{"formula": "ML h-BN", "case": "reaction ZnEt2 → ZnEt* + Et* (dissociative adsorption), 1.35 nm² supercell", "xc": "r2SCAN+rVV10", "remark": "charges from the smooth valence density", "Bader partial charge q of the B reaction center in the transition state [e]": 2.17, "Bader partial charge q of the N reaction center in the transition state [e]": -2.21, "Bader partial charge q of the Zn reaction center in the transition state [e]": 0.93, "Bader partial charge q of the C reaction center in the transition state [e]": -0.51}
{"formula": "clean GaN(0001)-(2×2) with Ga adatoms", "case": "reaction B(C2H5)3(g) → B(C2H5)2* + C2H5* (dissociative adsorption; B(C2H5)2 goes to the Ga adatom and C2H5 to the Ga rest atom) at an adatom and the nearest rest atom (bare Ga and bare Ga), 1.05 nm² surface cell", "xc": "r2SCAN+rVV10", "Bader charge of reacting B (TS) [e]": 1.15, "Bader charge of reacting C (TS) [e]": -0.61}